Q: What does ωB97X-D3(BJ) give for the protolytic elimination of CH4 from Al(CH3)3 + CH3OH to form Al(CH3O)(CH3)2 in the gas phase?
A: The reacting Al-C bond length in reactant 1 is 1.96 angstrom, the Mayer's bond order for the reacting aluminum-carbon bond in the first-listed reactant is 1.05, the Hirshfeld charge q_Al in reactant 1 is 0.59 e, the length of the hydrogen–oxygen bond that reacts in the second reactant is 0.96 angstrom and the H–O Mayer bond order in the second reactant (reacting bond) is 0.98.

Task: estimate the RPBE//rev-vdW-DF2 result for the CH2CH2OH + O → CHCH2OH + OH reaction with all species adsorbed on Ru(0001) (remark: not checked against measurements).
Answer: ΔE of reaction with adsorbates at infinite separation 0.48 eV

Task: estimate the ωB97M-V//ωB97X-D3(BJ) result for the gas-phase dissociation Mn(EtCp)2⁻ → Mn(EtCp) + EtCp⁻ (remark: not checked against measurements; the double hybrid and the other functionals disagree).
Answer: ΔE of dissociation at 0 K 1.83 eV

Q: What does r2SCAN with HSE06 band edges give for a Cl atom occupying an As lattice site (Cl(As)) in cubic BAs (growth conditions chosen to minimise the dopant's formation energy, chemical potentials of -1.41 eV (Cl) and 0 eV (As) referenced to the elements) (remark: the defect may not keep this charge in a larger cell; not checked against measurements)?
A: The E_form at the VBM (q = -2) is 10.03 eV.

Task: estimate the rev-vdW-DF2 result for dissociation of adsorbed SiHF into SiH* and F* on Si-terminated t-WSi2(112) (tetragonal) (remark: the surface itself rearranges).
Answer: r(F···Si) of the scissile bond in the transition structure 1.72 angstrom, imaginary frequency of the transition state (magnitude, rigid slab) 26 1/cm, transition-state net Bader charge of the adsorbate -0.23 e and ΔZPE‡ (forward) -0.02 eV

Q: What does r2SCAN-D4/SMD//B3LYP-D4 give for Si–N bond cleavage by HF2⁻ at Si(OH)2-NH in the Si(OH)2NH(SiH2NH) ring (silicon nitride cluster model) in aqueous solution (3 additional explicit water molecules, 1 M etchant, associative mechanism) (remark: this method missed its lab check; ωB97M-V's Si-N barriers are far below those from measured etch rates)?
A: The Gibbs free energy barrier at 25 °C (largest rise from the reactants or any preceding minimum) is 31.8 kJ mol⁻¹ and the log₁₀(k_TST/s⁻¹) per bond (25 °C, [etchant] = 1 M) is 7.2.

Task: estimate the r2SCAN+rVV10//rev-vdW-DF2 result for the reaction TaCl5(g) + 9 SiH3Cl(g) → TaSi2(s) + 7 SiH2Cl2(g) + 13/2 H2(g) (remark: this method missed its lab check, putting depositions too far uphill).
Answer: electronic reaction energy ΔEr -2.18 eV, free energy change of the reaction at 200 °C, 1 bar of each gas -3.92 eV, free energy change of the reaction at 300 °C, 1 bar of each gas -4.25 eV and free energy change of the reaction at 400 °C, 1 bar of each gas -4.59 eV

Q: What does r2SCAN+rVV10 give for the etch step (*Si)3Si• + HF(g) → (*Si)3SiF + H(g) (the dangling bond taking F from HF) on mono-F-terminated Si(111), one F per top-layer Si (in-plane supercell area: 1.15 nm2)?
A: The product-state length of the new Si-F bond is 1.60 angstrom.

Q: What does transition-state theory on rev-vdW-DF2//r2SCAN+rVV10 (no better than guessing on published processes) give for the initial uptake of (2,4-dimethylpentadienyl)(ethylcyclopentadienyl)ruthenium after the inhibitor trimethoxy(propyl)silane (100 Pa; a full layer wherever it stays) on pristine Ru(0001) against a methylated amorphous SiO2 model of SiOCH bearing 2.8 Si-CH3 and 1.4 OH groups per nm² (precursor supplied at 10 Pa) (remark: this method missed its lab check on sticking probabilities; first steps on ideal surfaces, not a film's selectivity; one patch of a glass that a learned potential made; the limits are for a further step that takes 1 s or no time; the slab may have a lower form; this approach missed its lab check on selectivity; uptake on Ru(0001) may be too high; uptake on SiOCH may be too low)?
A: The lower limit of the common logarithm of the Ru(0001)-to-SiOCH uptake-rate ratio at 150 °C is -7.8 and the upper limit of log10(R_Ru(0001)/R_SiOCH) for uptake at 150 °C is -6.4.

Task: estimate the r2SCAN meta-GGA result for an O atom (bonded to 1 In, 1 Ga and 1 Zn; to 2 In and 1 Ga without the defect; 3.21 Å from the defect) at interstitial H (charge -1; as a hydroxyl; nearest metals Zn at 2.4 Å, Zn at 2.5 Å, Zn at 2.6 Å, In at 3.1 Å and Ga at 3.3 Å) in low-density a-InGaZnO4 model with ρ = 5.24 g·cm⁻³ (remark: such values missed their lab check; a learned potential made the glass; metals trap two of the electrons, and in HSE06 such forms are almost never as stable as charge +1; includes a lasting rearrangement of the glass).
Answer: ¹⁷O C_Q 5.09 MHz and electric field gradient asymmetry parameter 0.39

Q: What does ωB97X-D3(BJ) give for the transition-state structure for vapor-phase formation of H2O and SiF(OSiH3)3 from HF and Si(OH)(OSiH3)3 (singlet path; second reactant: a molecular model of a lone silanol; surface modeled: silica)?
A: The forming Si–F bond length is 2.04 angstrom and the BO_Mayer(Si–F) of the forming bond is 0.48.

Q: What does HSE06 hybrid DFT give for Pd on Mo's site in free-standing monolayer 2H-MoSe2 (remark: such sites, shapes and spins missed their lab check)?
A: The M_tot (spin only, q = +1) is 3 μ_B, the d_min(Pd–Se) in charge state +1 is 2.45 angstrom, the q_Bader(Pd), charge state +1 is 0.08 e, the d_min(Pd–Se) in charge state 0 is 2.42 angstrom, the q_Bader(Pd), charge state 0 is 0.10 e and the d_min(Pd–Se) in charge state -1 is 2.42 angstrom.

Q: What does RPBE//rev-vdW-DF2 give for the reaction CH3NH* → CH3N* + H* on Al-terminated γ-TiAl(110)?
A: The activation energy (Ea) relative to the adsorbed reactant state is 1.04 eV.

Task: estimate the HISS result for a silicon–nitrogen divacancy (Va(Si)–Va(N)) in β-Si3N4 (N sublattice position coordinated by 3 Si atoms, mean separation 1.73 Å, total spin magnetization 0 μB (charge state -1), 1 μB (charge state -2), metastable state of the -1 defect) (remark: one charge is never the lowest (negative U); from an extrapolated curve; such barriers missed their lab check, and real ones can be far lower).
Answer: classical barrier for hole capture at charge state -2 (configuration-coordinate diagram) 0.45 eV

Q: What does ωB97M-V//ωB97X-D3(BJ) give for gaseous GaCl(NEtMe) (name: chloro(ethylmethylamido)gallium)?
A: The gallium 4s content of the orbital vacated by vertical electron removal is 36 %, the gallium 4p content of the orbital vacated by vertical electron removal is 25 %, the chlorine 3p content of the orbital vacated by vertical electron removal is 16 %, the nitrogen 2p content of the orbital vacated by vertical electron removal is 9 %, the share of the vertical-ionization hole orbital not accounted for by the isolated atoms' occupied shells is 7 % and the hole-orbital RMS radius (vertical ionisation) is 1.9 angstrom.

Q: What does rev-vdW-DF2 give for the AlI2 + CoCl2 → AlClI2 + CoCl reaction with all species adsorbed on Al/Co-terminated CoAl(110) (remark: this method puts whole depositions too far uphill; a bond is so stretched that an adsorbate may be little more than its pieces; an adsorbate has partly split; the program warned about an electronic state)?
A: The ΔE of reaction with adsorbates at infinite separation is -0.73 eV.